Calculated properties

[PBEsol] Ba3As2Sb in P-62m, ε_biax = -3.6% in the (10-10) plane, all other strains zero: mean in-plane stress, positive in tension = -3.133 GPa
[r2SCAN] In2Ga2SeTe3 in R3m, -3.6% biaxial strain in the (0001) plane, other dimensions held: mean in-plane stress, positive in tension = -4.256 GPa
[r2SCAN] Hf4ZrN4 in I4/m, ε_biax = -1.5% in the (001) plane, all other strains zero: mean in-plane stress, positive in tension = -8.501 GPa
[r2SCAN] Pu4As3P in Pm-3m, +1.5% biaxial strain in the (001) plane, other dimensions held: mean in-plane stress, positive in tension = 2.825 GPa
[PBEsol] Mn2CoGe in P4/mmm, +3% biaxial strain parallel to (001): mean in-plane stress, positive in tension = 7.375 GPa
[r2SCAN] Fe3AlInSi3 in P-1, +2% biaxial strain parallel to (001): mean in-plane stress, positive in tension = 6.325 GPa
[PBEsol] CoSn4 in P4/nbm, +0.5% biaxial strain in the (001) plane: mean in-plane stress, positive in tension = 0.921 GPa
[PBEsol] ordered InTa0.5Nb0.5O4 in P2, ε_biax = +2.4% in the (010) plane, all other strains zero: mean in-plane stress, positive in tension = 9.095 GPa
[optPBE-vdW] Ba3SrCu4O8 in Cm, +3% biaxial strain in the (010) plane: mean in-plane stress, positive in tension = 4.286 GPa
[PBEsol] ordered Ba3Mo0.5W0.5O6 in R-3, ε_biax = +2% in the (10-10) plane, all other strains zero: mean in-plane stress, positive in tension = 3.545 GPa
[LDA] MnN in I4/mmm, -1% biaxial strain in the (001) plane: mean in-plane stress, positive in tension = -5.683 GPa
[r2SCAN] Pb5SnSe6 in P-3m1, ε_biax = +3% in the (11-20) plane, all other strains zero: mean in-plane stress, positive in tension = 3.164 GPa